Computed values

## Sc2Se3, sheet, two layers, turned 180°, Se over a deeper Se
N12-SX results
calculated direct gap Eg,dir: 2.861 eV

## MoIr2Co (Ama2, #40)
DFT (PBEsol) results
ΔEf: -0.3 eV per atom

## Mn3Ni (P-6m2)
MACE-MPA-0 (machine-learned potential) results
GH: 75.64 GPa
E_VRH: 197.0 GPa
stiffness matrix element C11: 274.1 GPa
stiffness matrix element C12: 140.9 GPa
stiffness matrix element C13: 71.76 GPa
stiffness matrix element C33: 379.7 GPa

## CsCl-type NdHg
SevenNet-0 (machine-learned potential) results
ΔEf: -0.5 eV per atom